Heusler Au<sub>2</sub>ZrIn, geometry optimized at the r²SCAN level by DFT (PBEsol) -> ballistic conductance per area (across the (001) plane) 0.497 ×10¹⁵ S/m², ballistic conductance per area (across the (110) plane) 0.513 ×10¹⁵ S/m², ballistic conductance per area (across the (111) plane) 0.545 ×10¹⁵ S/m²
zinc blende AlAs (space group F-43m), Cl<sub>i</sub> center by G0W0 from r2SCAN + r2SCAN relaxation energies (remark: a lower state may be missing; not converged with the cell's size; not checked against measurements) -> transition level above valence band (+1/-1) 1.19 eV
Cu(111) with no preadsorbed species, band of the skeletal bend at CH bonded to two C (mixed with the bend of CH bonded to two C and Cu; C-C stretch of CH bonded to two C; the 2nd highest in wavenumber of 5 such; one mode per cell) at the reacting site after the step aniline → NHPh* + H* (aniline dissociates at a bond to H), in-plane cell area of 0.9 nm² by DFT (PBEsol) (remark: not checked against measurements; the product may have lower forms) -> infrared intensity (per cell, field normal to the surface) 0.3 km/mol
rutile TiO2 with 2 Al for Ti and 1 O vacancy in 16 formula units, lowest arrangement found, stress-free, space group Cm, the ideal rutile cell's axes a ≤ b by DFT (PBEsol) (remark: the same calculation in PBEsol on the r2SCAN+rVV10 structure missed its lab check) -> optical permittivity along a 6.16, optical permittivity along b 6.16, optical permittivity along c 7.56
β-Si<sub>3</sub>N<sub>4</sub>, As<sub>N</sub> center, charge -1, spin 1/2, on the N site with 3 Si at a mean 1.74 Å, about C1 symmetry, nucleus: Si with 4 N at 1.73 to 1.76 Å, 3.17 Å from the atom with the most spin by r2SCAN on HSE06 geometries (remark: this charge is never the stable one; the isotropic part lacks core polarization) -> isotropic ²⁹Si hyperfine coupling a -88.1 MHz, axial ²⁹Si hyperfine coupling b (A∥ = a + 2b) -3.69 MHz
diamond (C), (V<sub>C</sub>–Al<sub>C</sub>) defect complex, lowest-energy configuration for each charge state by r2SCAN meta-GGA -> relaxation volume (charge -1, Fermi level at the valence band top) 4.8 Å³, relaxation volume (charge -1, Fermi level at the conduction band bottom) 3.9 Å³, slope of the formation energy with tensile biaxial strain in the (001) plane (charge -1, Fermi level at the valence band top) -239 meV/%, slope of the formation energy with tensile strain under uniaxial stress along [110] (charge -1, Fermi level at the valence band top, minimum over orientations) -241 meV/%, slope of the formation energy with tensile strain under uniaxial stress along [110] (charge -1, Fermi level at the valence band top, maximum over orientations) 4 meV/%
methylated a-SiO<sub>2</sub> (SiOCH model) with 2.8 Si-CH<sub>3</sub> and 1.4 OH per nm², reaction [C5H15N2Si]* + Ru(tmm)(CO)3 → [C5H15N2Si]Ru(tmm)(CO)2* + CO (Ru(tmm)(CO)3 = tricarbonyl(trimethylenemethane)ruthenium) at a full inhibitor layer of tris(dimethylamino)(methyl)silane (bound by SiMe(NMe2)3 + H* → SiC5H15N2* + C2H7N; 0.7 per nm²), 1.45 nm² surface unit cell, gas-phase pressure of 10 Pa by transition-state theory on HSE06-D3(BJ)//r2SCAN+rVV10 (remark: not checked against measurements; an unconfirmed saddle; one patch of a glass that a learned potential made; the slab may have a lower form; with estimated vibrations) -> log10 of the rate constant of the reaction from the adsorbed state in s⁻¹ (250 °C) -7.3
amorphous SiBCN containing 8 atomic percent hydrogen (modeled as Si<sub>28</sub>B<sub>24</sub>N<sub>54</sub>C<sub>8</sub>H<sub>10</sub>), reaction Si-C + H2O → Si-OH + H-C of one molecule with one Si-C bond, TS at a single typical site (before reaction: bond length 1.9 Å, Si under attack with 2 N and 2 C neighbors, departing C with 2 B and 2 Si at 95°, 115° and 130° to the bond) by r2SCAN+rVV10 (remark: the glass is a bond-switching model; other bonds change too; the attacked bond doesn't fully break) -> Bader charge of the attacked Si 2.94 e, Bader charge of the leaving C -2.42 e, Bader charge of the molecule's O -1.41 e, Bader charge of the transferred H 0.36 e
gaseous MoHCl3(thf)2, thf: tetrahydrofuran by PBE0-D3(BJ) -> energy of the broken-symmetry singlet relative to the triplet 44.5 kJ/mol
W (110), bare, reaction HfCp2Me2 → Hf(C5H5)2Me* + Me* (HfCp2Me2 = bis(cyclopentadienyl)dimethylhafnium) at a full inhibitor layer of pyridine (bound by pyridine → C5H4N* + ½ H2; 4.7 per nm²), A = 1.48 nm² per cell by r2SCAN+rVV10 (remark: not checked against measurements; the reference layer relaxed to a lower form) -> reaction energy (from the separated reactants to the adsorbed products) 0.70 eV
gas-phase dissociation Mo(EtCp)(CO) → Mo(CO) + EtCp by ωB97M-V//ωB97X-D3(BJ) (remark: not checked against measurements) -> bond dissociation energy at 0 K 4.14 eV
Rh substituting for one Si atom at a depth of 0.6 Å in Si-terminated C54 TiSi<sub>2</sub>(111), shortest axis a, longest axis c, rhodium relaxes out of the lattice site by rev-vdW-DF2 (remark: the clean surface is partly reconstructed; metastable, as a structure with a displaced host atom lies lower) -> height of Rh above the clean surface's top atoms -1.66 Å, displacement of Rh from the lattice site 1.07 Å, distance from Rh to the nearest Si 2.27 Å, distance from Rh to the nearest Ti 2.56 Å, Bader charge of Rh -1.66 e, largest displacement of a host atom 0.32 Å
monoclinic P21/c ZrO<sub>2</sub> doped with 18.8% Ti on the cation sites, relaxed lattice parameters and positions (zero stress), one Zr<sub>26</sub>Ti<sub>6</sub>O<sub>64</sub> SQS, no configurational averaging by DFT-LDA (remark: not checked against measurements) -> shortest edge of the pseudocubic cell 5.025 Å, middle edge of the pseudocubic cell 5.121 Å, longest edge of the pseudocubic cell 5.205 Å
combined attack of HF(aq) and H<sub>3</sub>O⁺(aq) that cleaves the Si–N bond in silicon nitride modeled as the cluster SiF<sub>3</sub>-NH<sub>2</sub>, reactants plus 3 explicit H2O, preformed etchant complex conc. 1 M, associative mechanism by LC-ωPBE-D3(BJ)/SMD//B3LYP-D4 (remark: this method missed its lab check; the change with temperature is unreliable; ωB97M-V's Si-N barriers are far below those from measured etch rates) -> log10 of the Eyring rate per bond in s⁻¹ (80 °C, 1 mol/L of preassociated etchant) 0.9
Co (space group P6<sub>3</sub>/mmc) by RPBE on rescaled PBEsol geometries (remark: not checked against measurements) -> bulk ballistic conductance per area at 300 K (along [1-100]) 1.04 ×10¹⁵ S/m²
W at the Σ9 (221)[1-10] symmetric tilt grain boundary in fcc Rh, one solute atom per 0.87 nm² by DFT (PBEsol) (remark: only its sign in r2SCAN was checked against measurements) -> Rice-Wang change in the work of separation per solute atom (negative if embrittling) (solute at its most stable site on either fracture surface) -0.22 eV